Simulation summary

InO3Sc (space group P63/mmc), neutral scandium antisite on the indium site, 30-atom cell by LDA → calculated largest eigenvalue gap in the neighborhood of the Fermi level 2.280 eV, calculated gap between the highest occupied and lowest unoccupied levels 2.280 eV
NbO8TaY2 (space group C2), neutral missing oxygen atom (site 4 of 4), 24-atom cell by HSE06@PBE → calculated largest eigenvalue gap in the neighborhood of the Fermi level 3.558 eV, calculated gap between the highest occupied and lowest unoccupied levels 2.037 eV